Computed values

## intermetallic Pt2Pd5 (space group C2/m), (001)-plane biaxial strain: -2%
EAM (force field) results
strain energy Es: 9.822 meV per atom
avg. in-plane stress (+ = tension): -5.399 GPa